Calculated properties

DFT (LDA) run on monoclinic Ga2Se3, cobalt substitutional on gallium (site 2 of 2), 1 in 12 (remark: doubtful: the moment doesn't fit the electron count, so bands are partly filled on this k-mesh) finished: net spin moment of the cell = 2.596 μB, largest spin moment on one atom = 1.962 μB
hybrid DFT (HSE06) run on GaAl6Sb7 (R3m), neutral Sb vacancy (site 6 of 7), 42-atom cell (remark: doubtful) finished: net spin moment of the cell = 0.500 μB, largest spin moment on one atom = 0.076 μB
DFT (r2SCAN) run on cubic perovskite SrSiO3, zinc substitutional on silicon, 1 in 8 (remark: doubtful: the moment doesn't fit the electron count, so bands are partly filled on this k-mesh) finished: net spin moment of the cell = 0.666 μB, largest spin moment on one atom = 0.037 μB
DFT (r2SCAN) run on Gd3InO6 (R-3, #148), tin substitutional on indium (site 2 of 2), 1 in 4 finished: net spin moment of the cell = 85 μB, largest spin moment on one atom = 6.918 μB
SCAN+rVV10 run on In3Ga2AlN6 (R3), Pb substituting for Ga (site 1 of 2), 1 in 4 finished: net spin moment of the cell = 0.906 μB, largest spin moment on one atom = 0.179 μB
DFT (PBEsol) run on FrAgGeF6 (P312), neutral Ag interstitial, 27-atom cell finished: net spin moment of the cell = 0.926 μB, largest spin moment on one atom = 0.244 μB
DFT (LDA) run on InGa5S6 (P3m1), Zn substituting for In, 1 in 4 (remark: doubtful) finished: net spin moment of the cell = 0.332 μB, largest spin moment on one atom = 0.044 μB
DFT (r2SCAN) run on YScInN3 (P2/m, #10), neutral yttrium vacancy, 24-atom cell finished: net spin moment of the cell = 3 μB, largest spin moment on one atom = 0.538 μB
r2SCAN+D3(BJ) run on Ba3HfSn2O9 (P-3m1, #164), vanadium substitutional on tin, 1 in 6 finished: net spin moment of the cell = 1 μB, largest spin moment on one atom = 0.906 μB
DFT (LDA) run on ordered In0.5Ga0.5N (Cc, #9), cadmium substitutional on indium (site 1 of 2), 1 in 12 (remark: doubtful) finished: net spin moment of the cell = 0.446 μB, largest spin moment on one atom = 0.104 μB
r2SCAN+rVV10 run on CaCr2Se4 (P2/m, #10), bromine substitutional on selenium (4-fold site), 1 in 16 finished: net spin moment of the cell = 25 μB, largest spin moment on one atom = 3.427 μB
DFT (r2SCAN) run on pyrochlore Bi2Pt2O7, chromium substitutional on platinum, 1 in 8 (remark: doubtful: the moment doesn't fit the electron count, so bands are partly filled on this k-mesh) finished: net spin moment of the cell = 2.141 μB, largest spin moment on one atom = 2.340 μB
rVV10 run on Sb2Se2Te (R-3m, #166), vanadium substitutional on antimony, 1 in 14 finished: net spin moment of the cell = 2 μB, largest spin moment on one atom = 1.973 μB
hybrid DFT (HSE06) run on Mg2CdHgSe4 (I-42m, #121), bismuth substitutional on selenium, 1 in 16 (remark: doubtful) finished: net spin moment of the cell = 1 μB, largest spin moment on one atom = 0.334 μB
DFT (r2SCAN) run on zinc-blende BeSe, tin substitutional on selenium, 1 in 27 finished: net spin moment of the cell = 2 μB
DFT (LDA) run on LiCu2TaSe4 (P-42m, #111), tungsten substitutional on tantalum, 1 in 4 finished: net spin moment of the cell = 0.959 μB, largest spin moment on one atom = 0.430 μB
r2SCAN-L run on Be2H4BNO3F2 (R3, #146), germanium substitutional on boron, 1 in 4 finished: net spin moment of the cell = 1 μB, largest spin moment on one atom = 0.340 μB
DFT (r2SCAN) run on KMnCO3F (P-6c2, #188), chromium substitutional on manganese, 1 in 6 (remark: not the ground state) finished: net spin moment of the cell = 29 μB, largest spin moment on one atom = 4.359 μB
DFT (r2SCAN) run on ScInAl2N4 (Pmm2, #25), zinc substitutional on aluminum (site 1 of 2), 1 in 8 (remark: doubtful) finished: net spin moment of the cell = 0.478 μB, largest spin moment on one atom = 0.074 μB
DFT (PBEsol) run on MgCu2SiSe4 (Pmn21, #31), rhenium substitutional on silicon, 1 in 4 finished: net spin moment of the cell = 1 μB, largest spin moment on one atom = 0.497 μB
DFT (PBEsol) run on antiperovskite Ca3SnO, bismuth substitutional on tin, 12.5% Bi (remark: doubtful) finished: net spin moment of the cell = 0.240 μB, largest spin moment on one atom = 0.005 μB
r2SCAN+rVV10 run on La2FeAlO6 (C2/m), Zn substituting for Al, 1 in 4 (remark: not the ground state) finished: net spin moment of the cell = 19 μB, largest spin moment on one atom = 3.975 μB
r2SCAN+rVV10 run on InGaO3 II, tantalum substitutional on gallium, 1 in 6 (remark: doubtful: the moment doesn't fit the electron count, so bands are partly filled on this k-mesh) finished: net spin moment of the cell = 0.565 μB, largest spin moment on one atom = 0.169 μB
r2SCAN+D4 run on Cd2B2O5 (P-1), Cu substituting for Cd (site 2 of 2), 1 in 8 finished: net spin moment of the cell = 1 μB, largest spin moment on one atom = 0.725 μB
r2SCAN+D3(BJ)-ATM run on In2Ga2P3As (Amm2, #38), neutral phosphorus vacancy (site 2 of 2), 32-atom cell (remark: doubtful: the moment doesn't fit the electron count, so bands are partly filled on this k-mesh) finished: net spin moment of the cell = 0.889 μB, largest spin moment on one atom = 0.098 μB
DFT (PBEsol) run on GaAlO3 (Cm, #8), lead substitutional on gallium (site 2 of 3), 1 in 9 finished: net spin moment of the cell = 0.926 μB, largest spin moment on one atom = 0.185 μB
DFT (r2SCAN) run on Bi2O2Se (I4/mmm, #139), silicon substitutional on selenium, 1 in 5 finished: net spin moment of the cell = 2 μB
DD-RSH-CAM run on TiPbO4 (I41md, #109), neutral titanium vacancy, 24-atom cell (remark: doubtful: the cell's symmetry or starting geometry may have kept it from a lower structure) finished: net spin moment of the cell = 4 μB
PBEsol+SOC run on Li2BaTiO4 (I-42m, #121), neutral titanium vacancy, 32-atom cell finished: net spin moment of the cell = 3.997 μB, largest spin moment on one atom = 0.594 μB, largest orbital moment on one atom, in size = 0.004 μB
DFT (LDA) run on Rb2PdH4 (I4/mmm, #139), barium substitutional on rubidium, 1 in 8 (remark: doubtful) finished: net spin moment of the cell = 0.000 μB, largest spin moment on one atom = 0.000 μB
DFT (PBEsol) run on BiInMn2O6 (R3), Co substituting for Mn (site 1 of 2), 1 in 8 finished: net spin moment of the cell = 28 μB, largest spin moment on one atom = 3.523 μB
DFT (r2SCAN) run on Mg2Pb3S5 (C2/m, #12), bismuth substitutional on lead (site 1 of 2), 1 in 12 (remark: doubtful) finished: net spin moment of the cell = 0.335 μB, largest spin moment on one atom = 0.029 μB